{"compound": "a-InGaZnO (In:Ga:Zn = 2:1:2)", "system": "In atom (bonded to 5 O; 3.78 Å from the defect) at interstitial H (charge +1; as a hydroxyl; nearest metals In at 2.5 Å, In at 2.7 Å, In at 2.8 Å, Zn at 2.8 Å and In at 2.9 Å)", "method": "LAK on r²SCAN geometries", "remark": "such values missed their lab check, which had only other elements; a learned potential made the glass; includes a lasting rearrangement of the glass; the sign means little, as η is near 1", "quadrupole coupling constant C_Q of ¹¹⁵In [MHz]": 222}
{"compound": "Sn6 cluster adsorbed on clean alpha-Al2O3(0001)", "system": "most stable structure located, not reacted with the substrate", "method": "DFT (PBEsol)", "remark": "the same calculation in r2SCAN+rVV10 missed its lab check", "energy per atom to break the cluster up completely into isolated adatoms on the surface [eV]": 1.23, "detachment energy of one atom to an isolated adatom [eV]": 1.75, "energy to split into supported clusters of 4 and 2 atoms [eV]": 1.88, "energy to split into supported clusters of 3 and 3 atoms [eV]": 1.58}
{"compound": "gaseous InCl3(thf)", "system": "name: trichloro(tetrahydrofuran)indium", "method": "ωB97X-D3(BJ)", "maximum Cl-In-O angle [°]": 100}
{"compound": "adlayer of EtCp on Ru(10-15)", "system": "slab area 1.35 × 10⁻¹⁴ cm² per cell", "method": "rev-vdW-DF2", "remark": "a forced packing, past saturation", "work function at a coverage of 3.7 per nm² [eV]": 3.67, "average Bader charge per adsorbate at a coverage of 3.7 nm⁻² [e]": -0.38, "work function at a coverage of 4.4 per nm² [eV]": 3.73, "average Bader charge per adsorbate at a coverage of 4.4 nm⁻² [e]": -0.45}
{"compound": "diamond cubic Si", "space_group": "Fd-3m", "system": "In on Si's site next to interstitial Fe, charge +1, spin 2, about Cs symmetry, nucleus: Si with 4 Si at 2.34 to 2.40 Å and 1 Fe at 2.84 Å, 2.84 Å from the atom with the most spin, mean of 2 alike", "method": "DD-PBE0 on HSE06 geometries", "remark": "the isotropic part lacks core polarization", "A_iso(²⁹Si) [MHz]": -4.23, "axial spin-dipolar term b of the ²⁹Si A-tensor (A∥ = a_iso + 2b) [MHz]": -0.61}
{"compound": "one Au atom on free-standing monolayer 1H-WS2 with two neighbouring empty S columns", "method": "rev-vdW-DF2 on r²SCAN+rVV10 geometries", "remark": "the same calculation in r2SCAN+rVV10 missed its lab check", "saddle-point energy for permeation relative to the free atom [eV]": 0.11, "transition-state energy for passing through the sheet, relative to an adatom on the pristine sheet [eV]": 0.93}
{"compound": "3rd TS of Si-O scission in SiO2 wet etching (etchant HF, water solvent, cluster model Si(OH)3-OSiH3)", "system": "3 further explicit waters, etchant at 1 mol/L, associative path; at this point: Si-O breaks", "method": "ωB97M-V/SMD//B3LYP-D4", "bond order (Wiberg) of the Si–O linkage to the departing fragment": 0.19, "IAO partial charge of the central Si [e]": 1.96, "IAO atomic charge on the departing O atom [e]": -0.87}
{"compound": "W6 cluster adsorbed on monolayer MoS2", "system": "energetically best mounded or standing shape", "method": "r²SCAN+rVV10", "d_min(W-W) in the cluster [Å]": 2.42, "d_min(S_surf) [Å]": 2.31, "Q_Bader of the cluster [e]": 1.89, "cluster net spin magnetic moment from Hirshfeld analysis [Bohr magnetons]": 1.2, "cluster–substrate binding energy excluding the relaxation of the detached cluster (positive = bound) [eV]": 6.94}
{"compound": "CH3NCH2* → CH2NCH2* + H* on the Si-terminated NiSi2(111) surface", "method": "harmonic transition-state theory on optB88-vdW//rev-vdW-DF2", "remark": "the same calculation in rev-vdW-DF2 missed its lab check on barriers", "log10 k_fwd (s⁻¹) at 200 °C": 4.8, "log10 k_fwd (s⁻¹) at 300 °C": 6.1, "log10 k_fwd (s⁻¹) at 400 °C": 7.0, "log10 of the backward rate constant in site⁻¹ s⁻¹ at 300 °C and unit coverages": 8.2, "log10 of the reactive uptake coefficient per gas-surface collision at T = 300 °C": -0.1}
{"compound": "GeO2/Ge(001) interface with a nearby oxygen vacancy", "system": "d = 3.5 Å into a-GeO2 from interface 2, 2 Ge nearest neighbors, EF − EV(Ge) = 0, O2-molecule chemical potential", "method": "HISS", "remark": "one site in one model; not checked against measurements", "E_f (q = +2) [eV]": 5.45, "E_f (q = +1) [eV]": 5.03, "E_f (q = 0) [eV]": 4.24, "E_f (q = -1) [eV]": 5.45, "E_f (q = -2) [eV]": 7.02}
{"compound": "FCC Rh symmetric tilt grain boundary (Σ29, tilt axis [001], plane (730))", "method": "DFT (PBEsol)", "remark": "the same calculation in r2SCAN missed its lab check", "γGB [J/m2]": 1.806}
{"compound": "reaction Ir(EtCp)(cod)* → Ir(EtCp)* + cod* on Al/Ir-terminated IrAl(110)", "system": "cod: 1,5-cyclooctadiene", "method": "RPBE//rev-vdW-DF2", "remark": "this method puts whole depositions too far uphill", "surface reaction energy ΔE, each adsorbate in its own cell [eV]": -0.96}